First-principles data

gas-phase adduct of In(NH2)F2 with NH3 preceding protonolysis to In(NH2)2F and HF, multiplicity: singlet
functional: ωB97X-D3(BJ)
In-F distance (bond that the reaction breaks): 1.97 Å
In-F Mayer bond order (bond that the reaction breaks): 0.79
H-N distance (bond that the reaction breaks): 1.02 Å
H-N Mayer bond order (bond that the reaction breaks): 0.96
In-N distance (bond that the reaction forms): 2.28 Å
In-N Mayer bond order (bond that the reaction forms): 0.41

8-formula-unit perovskite SrZrO3 cell containing 1 Bi and 1 Na in place of Sr atoms, lowest-energy configuration found, zero stress, space group P1, pseudocubic axes a ≤ b ≤ c, single-domain response at 0 K and constant strain
functional: r²SCAN+rVV10 with PBEsol's Born charges and ε∞
remark: this method missed its lab check; functionals give different space groups; the cell is polar, so this may be a frozen ferroelectric's response; its force constants are noisier than usual
lowest principal static permittivity: 36.7
middle principal static permittivity: 41.5
highest principal static permittivity: 53.1

4H-SiC [P63mc], B on Si's site next to B on Si's site, 4H polytype, charge 0, C1 symmetry, local vibrational mode: the highest of 4, mainly a stretch of C-B
functional: PBEsol at r²SCAN's lattice
remark: may lie within the host's longitudinal optical band
harmonic wavenumber: 952 cm-1

an extra Ru atom in amorphous SrTiO3, charge +1, mean over cells' lowest sites
functional: DFT (r2SCAN)
remark: this method missed its lab check; a learned potential made the glass
distance from Ru to its nearest atom: 1.96 Å

gas-phase proton-transfer reaction Hf(OH)I3 + H2O → Hf(OH)2I2 + HI
functional: transition-state theory with Eckart tunneling on ωB97M-V//ωB97X-D3(BJ)
remark: this method missed its lab check on rates
log10 of the rate constant in cm³ molecule⁻¹ s⁻¹ (100 °C, high-pressure limit): -16.0
log10 of the rate constant in cm³ molecule⁻¹ s⁻¹ (200 °C, high-pressure limit): -15.3
log10 of the rate constant in cm³ molecule⁻¹ s⁻¹ (300 °C, high-pressure limit): -14.9
log10 of the rate constant in cm³ molecule⁻¹ s⁻¹ (400 °C, high-pressure limit): -14.5

H2 adsorbed on the Ru(10-15) surface at an ethylbenzene precoverage of 2.4 nm⁻², 1.69 nm² cell, PhEt: ethylbenzene
functional: RPBE//rev-vdW-DF2
remark: the same calculation in rev-vdW-DF2 missed its lab check on clean surfaces; an adsorbed state may be short-lived; it may split as it lands; the clean surface's cell may differ in width; it binds differently on the clean surface
change in adsorption energy from the clean surface (positive if weaker): 0.42 eV

non-crystalline In–Ga–Zn oxide with [In]:[Ga]:[Zn] = 3:2:1, O atom (bonded to 2 In and 1 Ga; to 2 In, 1 Ga and 1 Zn without the defect; 3.62 Å from the defect) at an O vacancy holding one H (charge +1; as H on metal; the missing O was bonded to 1 In, 1 Ga and 1 Zn; nearest metals Ga at 1.7 Å, In at 2.0 Å, Zn at 3.2 Å, Ga at 3.2 Å and In at 3.7 Å)
functional: LAK on r²SCAN geometries
remark: such values missed their lab check; a learned potential made the glass; includes a lasting rearrangement of the glass
quadrupole coupling C_Q of ¹⁷O: 5.05 MHz

reaction Al(hfac)(CH3)2* → Al(hfac)(CH3)* + CH3* on Al/Cu-terminated θ-CuAl2(101), hfac: hexafluoroacetylacetonate
functional: optB88-vdW//rev-vdW-DF2
remark: this method puts whole depositions too far uphill
reaction energy (each species adsorbed separately): -0.33 eV

Mg3CdTe4 [P-43m], Pb on Mg's site, an ordered alloy
functional: r²SCAN+rVV10 with HSE06 band edges
zero phonon line (electron capture at charge +1): 1.87 eV
relaxation energy (electron capture at charge +1): 0.27 eV
mean phonon energy (electron capture at charge +1): 21 meV
lower bound on the Huang Rhys factor (electron capture at charge +1): 13.1
classical barrier to nonradiative capture (electron capture at charge +1): 2.37 eV
emission width at 300 K (electron capture at charge +1): 0.29 eV

Zr-O bond breaking by aqueous HF/H3O⁺ etchant in the Zr(OH)3-OSi(OH)3 cluster model of Zr silicate, reactants plus 3 explicit H2O, preformed etchant complex conc. 1 M, incoming group attaches to the metal first
functional: ωB97M-V/SMD//B3LYP-D4
remark: this method missed its lab check; the metal has fewer neighbors than in many solids, so may react far more easily than its film; the metal may hold too few waters; ωB97M-V's barriers on metals are below measured ones; forms with a further bridge, which can be much lower, were left out
Gibbs energy barrier at 25 °C (largest rise from the reactants or any minimum reached first): 56.2 kJ/mol
log10 of the Eyring rate per bond in s⁻¹ (25 °C, 1 mol/L of preassociated etchant): 3.0

perovskite-type SrTiO3 in which calcium replaces 6 of the strontium atoms and zirconium replaces 6 of the titanium atoms in 8 formula units, one SQS supercell relaxed to zero stress, P1 symmetry, pseudocubic a ≤ b ≤ c
functional: DFT-LDA
remark: not checked against measurements
lattice constant a: 3.926 Å
lattice constant b: 3.933 Å
lattice constant c: 3.957 Å
volume per formula unit: 61.08 Å³

amorphous Al2O3 with 7.2 F per nm², ligand transfer F* + Al(C2H5)3 → C2H5* + AlF(C2H5)2, which hands C2H5 to a top Al atom (originally bonded to 2 O and 2 F), 1.11 nm² cell
functional: transition-state theory on r²SCAN+rVV10
remark: this method missed its lab check on barriers; a higher saddle may lie on the way; one patch of a glass that a learned potential made; the products lie above the transition state; the surface is metastable, as it has a lower form
log10 of the rate constant of crossing the barrier in s⁻¹ (from the adsorbed state, 150 °C): 5.5
log10 of the rate constant of crossing the barrier in s⁻¹ (from the adsorbed state, 250 °C): 6.8
log10 of the rate constant of crossing the barrier in s⁻¹ (from the adsorbed state, 350 °C): 7.7

wurtzite AlN [P63mc], Ga on Al's site next to Ge on Al's site, charge +1
functional: DFT (r2SCAN)
Bader charge of N (one atom 1.1 Å from the defect's centre): -1.97 e
Bader charge of N (one atom 2.0 Å from the defect's centre): -2.14 e
Bader charge of N (mean over 2 atoms 2.5 Å from the defect's centre): -2.20 e
Bader charge of N (mean over 2 atoms 3.0 Å from the defect's centre): -2.14 e
Bader charge of N (one atom 3.3 Å from the defect's centre): -2.20 e
Bader charge of Al (one atom 3.5 Å from the defect's centre): 2.41 e

Pd cluster with 4 atoms on Ir(111), before reaction with the surface
functional: r²SCAN+rVV10
remark: this method missed its lab check
energy of the heaped or upright form less the flat-lying form: 1.57 eV

Ni(Me-amd) adsorbed on Al-terminated Ni2Al3(10-11), Me-amd: N,N'-dimethylacetamidinate
functional: rev-vdW-DF2
net Bader charge on the adsorbate: -2.58 e
work function change on adsorption (one adsorbate per 1.21 nm²): -0.85 eV
highest harmonic wavenumber of the adsorbate: 3068 cm-1

bilayer of GaSe-type GaInS2 (S-In-Ga-S from the bottom) on SnS2 in AbC BccB stacking, site letters run upward, cations lowercase and anions uppercase, layers constrained to equal in-plane lattice constants
functional: r²SCAN+rVV10
remark: not checked against measurements
energy relative to AbC AbbA stacking: -3.13 meV per unit cell
interlayer spacing between the facing atomic planes: 3.084 Å
electrostatic potential step (vacuum above minus below): 438.6 mV
interlayer shear mode of rigid layers: 16.6 cm-1
interlayer breathing mode of rigid layers: 30.8 cm-1
electron transfer from the lower layer to the upper: -0.42 ×10¹² cm⁻²

grain boundary diffusion of Ti along the Σ5 (210)[001] symmetric tilt grain boundary in fcc Rh
functional: RPBE
remark: the same calculation in r2SCAN missed its lab check
energy of the substitutional Ti above the most stable state of Ti there: 0.00 eV
energy of the pair of substitutional Ti and a vacancy on Rh sites above the most stable state of Ti there: 0.93 eV
energy of the Ti interstitial or interstitialcy above the most stable state of Ti there: 0.95 eV

distorted form of the adsorbate-free c-TaN(100) surface, Cl atom (bonded to Mo, and to Ta of the surface; Cl-Mo 2.42 Å, Cl-surface Ta 2.40 Å) of intact adsorbed MoOCl4, surface coverage 0.65 nm⁻²
functional: RPBE ΔSCF on r²SCAN+rVV10 geometries
remark: its lab check passed, but had no case like this; the thin slab distorts; the surface is metastable, as it has a lower form; partly dissociated, with a bond stretched by over 18%; the slab is probably too thin, so it may be 0.4 eV off; at best metastable, as a reacted form is lower
core-level Cl 2p3/2 binding energy (from the Fermi level, calibrated to one measured line): 199.36 eV

non-crystalline Ga-Zn oxide of metal composition Ga:Zn = 1:2, O atom (bonded to 2 Ga and 1 Zn; 1.89 Å from the defect) at interstitial H (charge +1; as a hydroxyl; nearest metals Zn at 2.3 Å, Zn at 2.4 Å, Ga at 2.5 Å, Zn at 2.5 Å and Zn at 2.5 Å)
functional: DFT (r2SCAN)
remark: not checked against measurements; a learned potential made the glass; without the cell's charged background, about 0.2 eV higher per unit of positive charge; with the core hole its sign may differ
initial-state O 1s binding-energy shift (relative to its element's mean in the defect-free film): 0.21 eV
initial-state O 1s binding-energy shift (relative to the same atom without the defect): 0.40 eV

gas-phase protolysis of the titanium complex Ti(N(CH3)2)4 by H2O2 to give Ti(N(CH3)2)3(OOH) + HN(CH3)2
functional: transition-state theory with Eckart tunneling on ωB97M-V//ωB97X-D3(BJ)
remark: this method missed its lab check on rates; part of the path wasn't followed, so the barrier may be higher; overstated, as the saddle lies below the reactants
log10 of the reaction probability per collision (100 °C, high-pressure limit): -3.5
log10 of the reaction probability per collision (200 °C, high-pressure limit): -4.0
log10 of the reaction probability per collision (300 °C, high-pressure limit): -4.3
log10 of the reaction probability per collision (400 °C, high-pressure limit): -4.5

(110) surface of tungsten with a 2×1 superstructure of oxygen in threefold hollows at half-monolayer coverage, O atom (bonded to 3 W of the surface) of reacted HCOOH (split into CH2O (on W) and O (on W)), surface coverage 0.88 nm⁻²
functional: PBEsol ΔSCF on r²SCAN+rVV10 geometries
remark: not checked against measurements; other products may be lower
core-level O 1s binding-energy shift (relative to O bonded to C in gaseous HCOOH, after adding the adsorbate-free surface's work function): -3.23 eV

amorphous In-Zn oxide (In:Zn = 1:5), O atom (bonded to 4 Zn; 3.55 Å from the defect) at interstitial H (charge +1; as a hydroxyl; nearest metals Zn at 2.3 Å, Zn at 2.4 Å, Zn at 2.5 Å, Zn at 2.6 Å and Zn at 3.1 Å)
functional: DFT (r2SCAN)
remark: not checked against measurements; a learned potential made the glass; without the cell's charged background, about 0.2 eV higher per unit of positive charge; with the core hole its sign may differ
initial-state O 1s binding-energy shift (relative to its element's mean in the defect-free film): 0.10 eV
initial-state O 1s binding-energy shift (relative to the same atom without the defect): -0.02 eV

a regular Si-Si bond with added N near the interface of SiO2 on Si0.75Ge0.25(001) strained to Si, 1.6 Å into the Si0.75Ge0.25 from interface 1
functional: DFT (r2SCAN)
remark: one site in one model; one charge is only metastable; the defect moves or rebonds away from this site; its rebonding leaves an atom further out short of a bond; the same calculation in HSE06 missed its lab check
transition level above valence band of Si0.75Ge0.25 (+1/0): 0.63 eV

TiN [Fm-3m], dissolved Be, rich limits set by the pure elements or spontaneous vacancies, ignoring other compounds
functional: RPBE on r²SCAN geometries
remark: the same calculation in r2SCAN missed its lab check
equilibrium activation energy of diffusion by Ti vacancies, from its most stable site (Ti-rich): 4.41 eV
equilibrium activation energy of diffusion by N vacancies, from its most stable site (Ti-rich): 2.78 eV
equilibrium activation energy of diffusion by Ti vacancies, from its most stable site (N-rich): 2.65 eV
equilibrium activation energy of diffusion by N vacancies, from its most stable site (N-rich): 8.07 eV